Crystal & Space group & Functional & Remark & Result \\
\hline
L11 AgPd & R-3m & PBEsol+DMFT & - & maximum PM-phase persistent d-shell moment 0.027 μB; maximum short-time (τ = 0) d-shell moment 0.608 μB; quasiparticle mass enhancement 1/Z 1.046 \\
Lu3AuO6 & P-1 & r2SCAN+rVV10 & - & calculated E$_{g}$ 2.2 eV \\
Ti3Al5 & Fmm2 & SCAN & - & DOS within ~0.2 eV of E$_{F}$ 0.873 states/eV per atom \\
hexagonal OsY & P6$_{3}$/mmc & PBEsol & without LO-TO splitting & highest phonon wavenumber at q = 0 (without LO–TO splitting) 267 cm⁻¹ \\